Computed values

When Fr2(NH3)H2 (space group Cm) is calculated with r2SCAN shifted to the HSE06 gap, the refractive index at long wavelengths is 1.69, the electronic permittivity is 2.85, the refractive index at 589 nm is 1.74, the birefringence at long wavelengths is 0.024, the birefringence at 589 nm is 0.031 and the Abbe number is 16. When MnNiRhPt (space group Pmmm, No. 47) is calculated with DFT (r2SCAN), the electrons per atom (filled shells, Pt 5d) is 9.0 and the band centre from the Fermi level (filled shells, Pt 5d) is -3.69 eV.